formula  space group  functional  result
N6 O14 Zn1  Fdd2  r2SCAN+rVV10  N–O nearest-neighbor distance 1.09 Å; Zn–O nearest-neighbor distance 2.02 Å
Sc3In3HfSe8  R-3m  r2SCAN+rVV10  Hf–Se nearest-neighbor distance 2.69 Å; Sc–Se nearest-neighbor distance 2.70 Å; In–Se nearest-neighbor distance 3.17 Å
Li4 Mn1 S7 Si2  Cc  r2SCAN  Si–S nearest-neighbor distance 2.09 Å; Li–S nearest-neighbor distance 2.38 Å; Mn–S nearest-neighbor distance 2.39 Å
Ba6 Co11 Ga2 O26  P-3m1  r2SCAN+U  Ga–O nearest-neighbor distance 1.85 Å; Co–O nearest-neighbor distance 1.88 Å; Ba–O nearest-neighbor distance 2.68 Å
Ni9 Y1 Zr2  P4/mmm  r2SCAN  Zr–Ni nearest-neighbor distance 2.59 Å; shortest Ni–Ni distance 2.61 Å; Y–Ni nearest-neighbor distance 2.65 Å
Au1 Cu3 S2  R-3m  r2SCAN  Cu–S nearest-neighbor distance 2.12 Å; Au–S nearest-neighbor distance 2.30 Å
Au1 Ge1  P6_3/mmc  r2SCAN  Au–Ge nearest-neighbor distance 2.71 Å
Co1 Hf1 Mg1 Rh1  P4mm  r2SCAN  Hf–Co nearest-neighbor distance 2.67 Å; Mg–Co nearest-neighbor distance 2.72 Å; Hf–Rh nearest-neighbor distance 2.73 Å
Zr3CoC  Cmcm  r2SCAN  Zr–C nearest-neighbor distance 2.31 Å; Zr–Co nearest-neighbor distance 2.64 Å
Cu1 Ga3 Ni5  P6_3/mcm  r2SCAN  Ni–Ga nearest-neighbor distance 2.31 Å; shortest Cu–Cu distance 2.48 Å; shortest Ni–Ni distance 2.48 Å
Cs3 La2 Pa1 S6  C2/m  r2SCAN+rVV10  Pa–S nearest-neighbor distance 2.78 Å; La–S nearest-neighbor distance 2.92 Å; Cs–S nearest-neighbor distance 3.46 Å
Na1 O6 Pu1 Ra2  Fm-3m  r2SCAN  Pu–O nearest-neighbor distance 2.00 Å; Na–O nearest-neighbor distance 2.33 Å; Ra–O nearest-neighbor distance 3.06 Å
Ca1 Cu1 Mg1  Cmcm  r2SCAN  Mg–Cu nearest-neighbor distance 2.75 Å; Ca–Cu nearest-neighbor distance 3.06 Å
Cu3 O2  R-3m  r2SCAN  Cu–O nearest-neighbor distance 1.81 Å
Co1 Cu1 Pd1  P4/nmm  r2SCAN  shortest Co–Co distance 2.37 Å; shortest Cu–Cu distance 2.44 Å; Pd–Cu nearest-neighbor distance 2.60 Å
Co1 Ga1 Nb1 Rh1  F-43m  r2SCAN  Co–Ga nearest-neighbor distance 2.64 Å; Nb–Co nearest-neighbor distance 2.64 Å; Rh–Ga nearest-neighbor distance 2.64 Å